Simulation summary

GGA-PBEsol run on CaNi₂P₄ (space group Fddd, #70) finished: energy of formation = -0.69 eV per atom
PBEsol+DMFT run on 2H-MoS2 (space group P63/mmc) finished: largest lasting moment of a d shell in the paramagnet = 0.006 μB, largest instantaneous moment of a d shell = 1.735 μB
DD-RSH-CAM run on MgHgZnTe₃ (space group Cm, #8) finished: computed widest gap near the Fermi level = 1.900 eV, computed gap between filled and empty levels = 1.900 eV
r2SCAN+rVV10 run on Ti₅O₂(001) surface (space group C2/c, #15), film thickness 13.4 Å finished: work function = 3.13 eV